Calculated properties

Q: What does transition-state theory on r²SCAN+rVV10 (no better than guessing on published processes) give for the initial uptake of (2,4-dimethylpentadienyl)(ethylcyclopentadienyl)ruthenium after the inhibitor acetylacetone (enol) (100 Pa; a layer with a one-molecule gap in each cell wherever it stays) on bare TiN(100) versus amorphous Si3N4 with 4.3 NH2 and 4.3 NH per nm² (precursor at 10 Pa) (remark: this method missed its lab check on sticking probabilities; first steps on ideal surfaces, not a film's selectivity; one patch of a glass that a learned potential made; the limits are for a further step that takes 1 s or no time; the slab has a lower form; this approach missed its lab check on selectivity; uptake on Si3N4 may be too low; uptake on TiN(100) may be too low)?
A: The lower limit of log10 of the uptake rate on TiN(100) over that on Si3N4 (150 °C) is -48.9 and the upper limit of log10 of the uptake rate on TiN(100) over that on Si3N4 (150 °C) is -41.2.